DFT results

We ran rev-vdW-DF2 on the reaction SiF2CH3* → SiFCH3* + F* on Ni/Si-terminated NiSi(010) (axes b < a < c) and found that its Si–F distance in the transition state, breaking bond is 2.33 Å, its magnitude of the TS imaginary frequency with the slab atoms held fixed is 61 cm^-1, its net atomic Bader charges summed over the adsorbate in the transition state is -0.44 e and its change in forward activation energy on including zero-point energy is -0.04 eV.

When the reaction SiF4* → SiF3* + F* on Si-terminated IrSi(011) (axes b < a < c) precovered with 15.3 Si per nm² (1.57 nm² cell) is calculated with rev-vdW-DF2 (remark: the surface itself rearranges; the layer is metastable; DFT didn't follow the whole path), the Si–F distance in the transition state, breaking bond is 1.90 Å, the magnitude of the TS imaginary frequency with the slab atoms held fixed is 84 cm^-1, the net atomic Bader charges summed over the adsorbate in the transition state is -0.62 e and the change in forward activation energy on including zero-point energy is -0.05 eV.